Task: estimate the r²SCAN+rVV10 result for InGeSe3 in P-31m.
Answer: E_form -0.51 eV atom⁻¹

Task: estimate the r²SCAN result for the (001) face of YNiO₃ (yttrium nickel oxide) in Pnma.
Answer: work function 5.54 eV

Task: estimate the r²SCAN result for NpGa4 in Imma.
Answer: maximum local moment m_max 3.65 μ_B, magnetization 0.00 T, abs(P(E_F)) 0.00 % and ferromagnetic stabilization energy relative to the lowest competing magnetic order -76 meV per magnetic atom

Task: estimate the r²SCAN+U result for Ca₂₄BiCo₅O₃₆ (calcium bismuth cobalt oxide) in P-3.
Answer: volume 12.4 A^3/atom

Q: What does r²SCAN give for Zr₅Co₄Ni intermetallic in Cmcm?
A: The E_form is -0.26 eV atom⁻¹.

Q: What does r²SCAN give for the (10-11) surface of GaSiO3 in P-31m?
A: The adsorption energy E_ads of NH₃ on a surface metal or metalloid cation is -1.60 eV.

Q: What does r²SCAN give for the (110) face of FeCo intermetallic in Fd-3m?
A: The work function is 4.85 eV.

Q: What does HSE06, with the vacuum from r²SCAN+rVV10 give for the (11-20) surface of HoCuSeS in P3m1 (remark: 4f levels left out)?
A: The HSE06 depth of the valence band maximum below the vacuum level is 5.07 eV and the electron affinity (EA) from the HSE06 hybrid functional is 2.92 eV.

Q: What does r²SCAN give for MgCdSi₂As₄ in I-4?
A: The high-frequency dielectric constant ε_∞ (r2SCAN) is 9.87.

Task: estimate the BEEF-vdW, on RPBE's structures result for the (0001) face of Ta₃V₇Si₆ (tantalum vanadium silicide) in P-62m.
Answer: E_ads of CO (BEEF-vdW) -1.98 eV

Task: estimate the r²SCAN result for Pd₅TlAs (palladium thallium arsenide) in P4/mmm.
Answer: net spin moment 0.00 μ_B/atom

Q: What does r²SCAN give for Pt₅Zn₆ intermetallic in Immm?
A: The net spin moment is 0.00 μ_B/atom.

Q: What does the study of adsorption in HSE06 (starting from r²SCAN's structures) give for the (02-21) surface of La2AgAl3 in R-3m?
A: The Cl adsorption energy (HSE06) is -2.58 eV, the ΔE_ads(OH) at the HSE06 level is -1.89 eV and the HSE06 adsorption energy difference E_ads(Cl) − E_ads(OH) is -0.69 eV.

Q: What does r²SCAN+rVV10 give for YbNiSb half-Heusler(210)?
A: The γ_surf is 1.42 J/m^2.

Q: What does r²SCAN give for MgGaO(BO3) in Pnma?
A: The computed E_gap is 4.13 eV.

Q: What does the study of a molecule's splitting in DFT (r²SCAN, on a path from the gas that only a learned potential relaxed) give for Hf₂SnC MAX phase(0001) in P6₃/mmc (remark: on the Hf side of (0001))?
A: The r2SCAN activation energy for H₂O dissociation from the gas phase is 0.00 eV.